Calculations on CrSi2-type Al2W with DFT-r2SCAN yield a magnetic moment of 0.00 μB per atom. With DFT-r2SCAN, we obtain for Ru6Ba10O31 [#157] (remark: the magnetic order is undecided) a magnetic moment of 0.13 μB per atom. Calculations on Bi2Sn2TeS4 [P-3m1] with HSE06+D3 yield a magnetic moment of 0.00 μB per atom. Calculations on Mo3Ta2 [#139] with DFT-r2SCAN yield a magnetic moment of 0.00 μB per atom.